Sr2GeO4 (I4/mmm) by RS-DDH+SOC => theoretical band gap 5.47 eV
RbKCl2F2 (Cmcm) by PET-MAD-S 1.6 (machine-learned potential) => volume 23.4 Å³ per atom
CuSiBiS (R3m) by WC (remark: doubtful: it includes the strain energy of another functional's geometry) => formation energy -0.04 eV per atom
Pb2CuS3 (Immm) by DFT (LDA) (remark: without LO-TO splitting) => highest zone-center phonon 338 cm⁻¹
Ga2Te5 (Cmc21) by HSE06+D3(BJ) (remark: doubtful) => hole mass (harmonic mean over directions) 0.400 m_e
Ba2F2ClBr (P4mm) by DFT-PBEsol => lowest optical phonon at the zone centre (negative if imaginary) 74.38 cm⁻¹, mean lattice thermal conductivity at 300 K 1.730 W/(m K), lattice thermal conductivity across the c axis at 300 K 1.976 W/(m K), lattice thermal conductivity along the c axis at 300 K 1.237 W/(m K), mean lattice thermal conductivity at 300 K with a single isotope of each element 1.736 W/(m K)
MgCdZn2TeSe3 (Cm) by DFT-r2SCAN (remark: without LO-TO splitting) => highest zone-center phonon 295 cm⁻¹
Mg2HfZr3In6 (I4mm) by DFT-PBEsol (remark: without LO-TO splitting) => highest zone-center phonon 228 cm⁻¹
Lu2RuP (Amm2) by PET-OMAD-S (machine-learned potential) (remark: doubtful: it relaxed to a cell whose proportions differ from the given one's by over 8%) => lowest optical phonon at the zone centre (negative if imaginary) 99.01 cm⁻¹
Sr2CdCl6 (P-31m), P = 1.5 GPa by rev-vdW-DF2 => theoretical band gap 3.50 eV
Bi2OS2 (P4/nmm) by optB88-vdW => volume 22.3 Å³ per atom
Ta6Te3S (Amm2) by r²SCAN+D3(BJ) => lowest optical phonon at the zone centre (negative if imaginary) 48.55 cm⁻¹
10H-SiC (P3m1), at 12 GPa by optB86b-vdW => theoretical smallest direct gap 3.151 eV; vs experimental value: SiC (cubic, F-43m) at ambient pressure: smallest direct gap 6.0 eV (300 K)
LaCuZnGe2 (I-4m2) by AM05 => volume 18.3 Å³ per atom
NiPdAu2Sn8 (I4/mmm) by DFT-HSE06 => bulk modulus 80 GPa
Sr2CdO3 (Immm) by SCAN+rVV10 => electron effective mass 0.34 electron masses
Na4TlI5 (Immm) by vdW-DF3-opt1 => volume 34.6 Å³ per atom
ZnCdInPN4 (Pc) by DFT-HSE06 => theoretical band gap 2.06 eV
BaScNi2Si2 (P4mm) by DFT-r2SCAN => volume 20.4 Å³ per atom
PbBr2 (P3m1) by r²SCAN+rVV10 (remark: doubtful) => lattice constant c 18.77 Å
half-Heusler TiPtGe (F-43m), -0.75% uniaxial strain along [110] by B1WC => theoretical smallest direct gap 2.681 eV
Ba2RuSnO6 (P4/mmm) by DFT-HSE06 (remark: doubtful) => elastic constant C33 285.3 GPa, elastic constant C44 95.34 GPa, largest spin moment on one atom 1.255 μB, Poisson's ratio (Hill average) 0.278, longitudinal speed of sound in a polycrystal 6.328 km/s, transverse speed of sound in a polycrystal 3.509 km/s
Mg2La2Au2Si3Ge (C2) by DFT-PBEsol => formation energy -0.67 eV per atom
Cs2Rb2AuBr3 (Cmmm) by DFT-PBEsol => formation energy -1.42 eV per atom